We ran GW (G₀W₀@HSE06) on Ag2BeGeS4 [I-4] (start: HSE06) and found that its calculated band gap is 3.07 eV.

We ran r2SCAN+rVV10 on La4PS3 [I4/mmm] and found that its volume is 25.8 Å³ per atom.

When substitutional Nb on the Zr site (Nb_Zr) in erbium zirconium oxide (Er4Zr3O12) [P-1] is calculated with the study of a defect in HSE06 (with r2SCAN's lattice and size correction) (remark: 4f levels left out), the defect's acceptor level by HSE06, above the valence-band top is 5.19 eV and the defect's deepest level by HSE06, from the nearer band edge is 1.98 eV.

When magnesium palladium sulfide (MgPd5S) [P4/mmm] is calculated with r2SCAN meta-GGA, the density is 9.16 g/cm³, the energy above competing phases is 30 meV/atom, the cohesive energy is 4.04 eV/atom and the states at Fermi level is 0.35 per eV per atom.

When interstitial N (N_i) in ScNiGa2 intermetallic [Cmcm] is calculated with r2SCAN meta-GGA, the binding energy of one added N atom is -0.10 eV, the volume that one added N atom takes up is 8.9 Å³ and the change of the cell's net moment with one N atom added is 0.00 μB.

We ran RPBE on a (321) slab of indium gallium telluride (In3GaTe4) [I-42m] and found that its surface energy is 0.07 J/m².

When a neutral Rh vacancy in La3Rh2 [R-3] is calculated with r2SCAN meta-GGA, the change of the net moment by a vacancy is 0.29 μB.

We ran r2SCAN+rVV10 on a neutral Se vacancy (V_Se) in cesium bismuth magnesium selenide (CsBiMgSe3) [P2_1/m] and found that its change of the net moment by a vacancy is 0.00 μB.

When Mg3HgTe4 [I-42m] is calculated with r2SCAN+rVV10, the volume is 33.7 Å³ per atom.

When pyrochlore Tm2Ti2O7 is calculated with r2SCAN meta-GGA, the bulk modulus is 212 GPa.

We ran r2SCAN meta-GGA on a (100) slab of praseodymium erbium silicide (Pr2ErSi2) [P4/mbm] and found that its work function is 3.30 eV.

Measurements on AgGaSe2 (I-42d) find a formation enthalpy of -239.4 kJ/mol (298 K, EMF). We ran HSEsol on chalcopyrite AgGaSe2 and found that its energy of formation is -0.56 eV per atom.

We ran r2SCAN meta-GGA on the (113) surface of Ti2Co7 [Fmmm] and found that its surface energy is 2.44 J/m².

We ran r2SCAN+rVV10 on La2Rh3Si5 [Ibam] and found that its net moment is 0.00 μB per atom.

We ran RPBE on a (110) slab of tantalum aluminum carbide (Ta3Al2C) [P4_132] and found that its adsorption energy of N by RPBE is -1.67 eV.

When a (311) slab of lithium palladium antimonide (Li2PdSb) [Fm-3m] is calculated with r2SCAN+rVV10, the surface energy is 0.79 J/m².

We ran Slack's formula on r2SCAN's elastic constants on hexagonal perovskite Ba5Ta4O15 and found that its lattice thermal conductivity at 300 K by Slack's formula is 4.8 W/(m K).

When the (21-34) surface of NaSbTe2 [R-3m] is calculated with r2SCAN+rVV10, the surface energy is 0.40 J/m².

When Na3Pd intermetallic [Fm-3m] is calculated with r2SCAN meta-GGA, the energy of formation is 0.02 eV per atom.

We ran r2SCAN meta-GGA on LiTi3Rh4 intermetallic [R-3m] and found that its net moment is 0.00 μB per atom.

We ran HSE06 hybrid DFT on yttrium scandium oxide (YSc3O6) [P2_1/m] and found that its calculated band gap is 4.29 eV.

We ran r2SCAN meta-GGA on zirconium tantalum carbide (Zr3TaC4) [Pm-3m] and found that its net moment is 0.00 μB per atom.

When SrPd4Bi12 [Im-3] is calculated with r2SCAN+rVV10, the volume is 28.5 Å³ per atom.

We ran r2SCAN meta-GGA on a (013) slab of Y2Ni2Al intermetallic [Immm] (without spin polarization) and found that its surface energy is 1.40 J/m².